DFT results

W2N in I41/amd, #141, randomly distributed N vacancies, 3.1 defects per 100 lattice sites, i.e. 9% of the N sublattice by DFT (PBEsol) -> d_min(N–N) 2.76 Å, d_min(N–W) 2.08 Å, d_min(W–W) 2.66 Å
Ti in P63/mmc, #194, N atoms randomly occupying interstitial sites, defect-to-lattice-site ratio 6.2:100 by DFT (PBEsol) -> d_min(N–N) 2.93 Å, d_min(N–Ti) 2.03 Å, d_min(Ti–Ti) 2.77 Å